Simulation summary

r²SCAN predicts that rhombohedral Y2Ni17 (#166) has a calculated band gap of 0.0 eV.
HSE gives triclinic C20H40CuN6O6 (#2) a calculated band gap of 3.6 eV.
r²SCAN predicts that monoclinic NaB3SeO7 (#14) has a calculated band gap of 5.0 eV.
r²SCAN predicts that triclinic NaGaSi3O8 (#2) has a calculated band gap of 5.3 eV.
r²SCAN gives hexagonal Zr2VFe3 (#194) a calculated band gap of 0.0 eV.
HSE predicts that Rb2Ga2As2O (C2/m) has a calculated band gap of 1.7 eV.
r²SCAN predicts that Pu2H3Se (P63/mmc) has a calculated band gap of 0.0 eV.
HSE gives V(NH3)3F3 (P21/c) a calculated band gap of 3.6 eV.
HSE gives monoclinic C13H10I2N2O (#15) a calculated band gap of 4.2 eV.
HSE predicts that orthorhombic UBN (#63) has a calculated band gap of 0.0 eV.
HSE gives tetragonal La2CdO2S2 (#137) a calculated band gap of 3.5 eV.
HSE predicts that monoclinic Rb2BeBr4 (#11) has a calculated band gap of 5.7 eV.
r²SCAN predicts that monoclinic Y2Mg3Ni2 (#12) has a calculated band gap of 0.0 eV.
HSE predicts that orthorhombic RbAg4Br7 (#71) has a calculated band gap of 0.0 eV.
r²SCAN gives tetragonal Y3Pt2Au (#123) a calculated band gap of 0.0 eV.
r2SCAN+rVV10 predicts that rhombohedral Tl3CaIn3I8 (#166) has a calculated band gap of 1.9 eV.
r²SCAN predicts that rhombohedral BaCN2 (#166) has a calculated band gap of 3.2 eV.
HSE predicts that tetragonal Ba2LaCu3O7 (#99) has a calculated band gap of 0.8 eV.
r²SCAN predicts that tetragonal AgIn2Ga9 (#123) has a calculated band gap of 0.0 eV.
r²SCAN predicts that Co2NiPdN (P4/mmm) has a calculated band gap of 0.0 eV.
r²SCAN predicts that trigonal Sr3PuRe2N8 (#164) has a calculated band gap of 0.9 eV.
HSE gives Rb3ICl2 (P-3m1) a calculated band gap of 4.8 eV.
HSE gives tetragonal CsBa2Cr2H11 (#139) a calculated band gap of 4.6 eV.
HSE gives rhombohedral K2TlBiCl6 (#146) a calculated band gap of 3.9 eV.
HSE predicts that monoclinic Zr2Co2Ge2C (#12) has a calculated band gap of 0.0 eV.
HSE predicts that CuSnAs2 (Pmn21) has a calculated band gap of 0.0 eV.
HSE predicts that triclinic CuGa6Sb7Te8Cl24 (#2) has a calculated band gap of 2.0 eV.
HSE gives Cs2CaTa2O7 (I4/mmm) a calculated band gap of 3.6 eV.
HSE gives monoclinic BeAlSiO4(OH) (#14) a calculated band gap of 7.5 eV.
HSE gives tetragonal LaRhPtSn2 (#129) a calculated band gap of 0.0 eV.
r²SCAN predicts that monoclinic BaPbCr2O8 (#12) has a calculated band gap of 2.4 eV.
HSE gives orthorhombic C3H2F3N (#19) a calculated band gap of 8.1 eV.